Calculated properties

When the (211) surface of HfRe (Pm-3m) is calculated with DFT (r2SCAN), the γ_surf is 2.98 J/m². We ran DFT (r2SCAN) on the (013) orthorhombic BeNiW surface (Imma) (spin-restricted) and found that its γ_surf is 3.11 J/m². When the (111) surface of Mn2NiAl (F-43m) is calculated with DFT (r2SCAN), the γ_surf is 1.93 J/m². We ran r2SCAN+U on the (10-11) trigonal Ba4Mn4CrO32S7 surface (P3) and found that its γ_surf is 0.45 J/m². When the (001) tetragonal ordered MgIn0.25Ga1.75Te4 surface (P-4) is calculated with DFT (r2SCAN) (remark: may be polar), the γ_surf is 0.55 J/m². When the (0001) rhombohedral ZnSiB2O6 surface (R-3) is calculated with DFT (r2SCAN), the γ_surf is 1.04 J/m². When the (31-1) facet of monoclinic CuP2O6 (copper(II) metaphosphate) (C2/c) is calculated with r2SCAN+U+rVV10 (remark: may be polar), the γ_surf is 0.85 J/m². We ran DFT (r2SCAN) on the (100) tetragonal Cd2MgGeTe4 surface (I-4) and found that its γ_surf is 0.42 J/m². When the (103) monoclinic MgCu2Cs2I3Br3 surface (P2_1/m) is calculated with r2SCAN+rVV10, the γ_surf is 0.22 J/m². When the (110) monoclinic Mo3OHI5 surface (C2/c) is calculated with DFT (r2SCAN), the γ_surf is 0.48 J/m². We ran DFT (r2SCAN) on the (111) monoclinic ordered NiGe0.5Si0.5 surface (P2_1/m) (spin-restricted) and found that its γ_surf is 1.55 J/m². We ran r2SCAN+rVV10 on the (0001) rhombohedral AlGeS3 surface (R-3) and found that its γ_surf is 0.16 J/m². When the (100) monoclinic Pd14MnLiS16 surface (Cm) is calculated with DFT (r2SCAN), the γ_surf is 0.85 J/m². When the (20-1) monoclinic La6O10 surface (C2/m) is calculated with DFT (r2SCAN), the γ_surf is 0.81 J/m². When the (11-26) rhombohedral ordered Hf0.5Ti1.5S3 surface (R-3) is calculated with r2SCAN+rVV10, the γ_surf is 0.89 J/m². We ran DFT (r2SCAN) on the (203) surface of Sc2TiO5 (Pnma) and found that its γ_surf is 1.01 J/m². We ran r2SCAN+rVV10 on the (100) cubic CdCa3Se4 surface (Pm-3m) and found that its γ_surf is 0.48 J/m². When the (021) facet of orthorhombic Na2W2O7 (sodium ditungstate) (Cmce) is calculated with DFT (r2SCAN), the γ_surf is 0.59 J/m². We ran DFT (r2SCAN) on the (131) surface of TiGeSi (Cmcm) and found that its γ_surf is 1.42 J/m². When the (101) tetragonal SnGe4Si surface (P4_2/n) is calculated with r2SCAN+rVV10, the γ_surf is 0.99 J/m². We ran DFT (r2SCAN) on the (110) orthorhombic ReTi3O surface (Cmcm) (remark: perhaps lowered by a distortion) and found that its γ_surf is 1.84 J/m². When the (221) monoclinic NaSbSe2 surface (C2/c) is calculated with r2SCAN+rVV10, the γ_surf is 0.34 J/m². We ran r2SCAN+rVV10 on the (100) surface of KLiAgSbSe2S2 (C2) and found that its γ_surf is 0.31 J/m². When the (110) facet of cubic YSF (yttrium sulfide fluoride) (P2_13) is calculated with r2SCAN+rVV10, the γ_surf is 0.92 J/m².